According to r²SCANh, Ag₁₅GaAl₁₆Se₂₄S₈ in P1, #1 (spin polarization neglected) has a formation enthalpy of -0.81 eV/atom.
According to HSE06, Rb₄Sc₃Sb₃Se₈ in P3̄m1, #164 has a calculated smallest direct band-gap energy Eg,dir of 0.94 eV.
At the r²SCAN level, V2O5 in Pnma shows a calculated density of 3.35 g/cm3, an energy relative to competing phases of 24 meV atom⁻¹ and an energy of cohesion of 5.82 eV/atom. In the lab, V2O5 (Pmmn) shows a density of 3.357 g/cm³ and a cohesive energy of 5.6292 eV per atom (0 K).
According to r²SCAN+D4, GeF₂ in Pnma, #62 has a calculated smallest direct band-gap energy Eg,dir of 4.74 eV.
At the r²SCAN level, L12 Ni₃Cu shows a maximum local moment m_max of 0.62 Bohr magnetons, a magnetization of 0.47 T, an absolute value of the spin polarization at EF of 62 % and a lowest energy among non-FM spin configurations, referenced to FM of 52 meV per magnetic atom.
At the r²SCAN level, lutetium silver oxide (LuAg₃O₆) in P3₁21, #152 shows a net magnetization of 0.00 Bohr magnetons per atom.
At the r²SCAN level, Cr₂Ti₆N₈Te in Cmmm, #65 shows a formation enthalpy of -1.43 eV/atom.
At the r²SCAN level, Pd₂ZnAl intermetallic in Fm3̄m, #225 shows a formation enthalpy of -0.75 eV/atom.
At the r²SCAN+rVV10 level, BaSr₂Si₃N₆ in P2₁/c, #14 shows a shear modulus of 37 GPa and a Young's modulus E of 101 GPa.
According to DD-r²SCANH with spin-orbit coupling, MgIn₂Se₂S₂ in Imma, #74 has a calculated band gap Eg of 1.43 eV.
At the r²SCAN level, the (10-10) surface of Pt2Ge in P-3 shows a work function φ of 4.95 eV.
According to LDA, Zr2TiVN4 in R-3m (compare: mixture) has a LDA equilibrium volume of 10.13 Å^3/atom, an E_f (LDA) of -1.885 eV/atom and a maximum local magnetic moment (LDA) of 0.00 Bohr magnetons.
According to r²SCAN+D4, lithium bismuth telluride (Li₂Bi₄Te) in R3̄m, #166 has a formation enthalpy of -0.41 eV/atom.
At the r²SCAN+U level, Ge₇V₃O₂₀ in Cmmm, #65 shows a volume per atom of 9.5 Å^3/atom.
According to r²SCAN+rVV10, LiTlBa₂Mg₄W₂O₈(PO₄)₄ in C2, #5 has a shear modulus of 41 GPa and a Young's modulus E of 106 GPa.
According to r²SCAN, ZnAl2SiP4 in I-42m has a volume per atom of 19.8 Å^3/atom.
At the r²SCAN level, Hf₄CN₃ in Pm3̄m, #221 shows a volume per atom of 11.8 Å^3/atom.
At the r²SCAN+rVV10 level, BeAl2SnP4 in I-4 shows a bulk modulus K of 86 GPa.
According to derived from HSE06, and from the study of a defect (r²SCAN+rVV10, against HSE06's band edges, with one trapped carrier's self-interaction removed), the point defect Li(Mg) in lead magnesium chloride (PbMgCl₆) in P3̄1c, #163 has an impurity acceptor level depth, measured from the closest band edge of 1.41 eV.
According to HSE06, Sr₃(BO₃)₂ in R3̄c, #167 has a net magnetization of 0.00 Bohr magnetons per atom.
According to r²SCAN, Zn₂GaPN₄ in I4̄, #82 has a bulk modulus K of 200 GPa.
According to r²SCAN+rVV10, KLi3TiO4 in P-1 has a net magnetization of 0.00 Bohr magnetons per atom.
At the HSE06 level, sodium aluminum hafnium oxide (NaAlHfO₄) in Pnma, #62 shows a calculated smallest direct band-gap energy Eg,dir of 6.12 eV, a calculated band gap with SOC of 6.07 eV, a calculated density of 5.72 g/cm3 and an energy relative to competing phases of 46 meV atom⁻¹.
At the r²SCAN+rVV10 level, the (131) facet of calcium silver tin telluride (Ca₆Ag₂SnTe₃) in C2/m, #12 shows a surface energy γ of 0.48 J/m^2.